Compound; Case; Theory; Average Born effective charge of N perpendicular to the c axis [e]; Average cc component of the Born effective charge tensor of N [e]
wurtzite GaN co-doped with Be (8.33% of cation sites) and Hf (8.33% of cation sites); σ = 0, single SQS configuration, Ga40Be4Hf4N48; r2SCAN+rVV10; -2.66; -2.83
wurtzite GaN with Li on 8.33% of the cation sites and Ti on 16.7% of the cation sites; stress-free, one quasi-random Ga36Ti8Li4N48 cell; r2SCAN+rVV10; -2.72; -2.87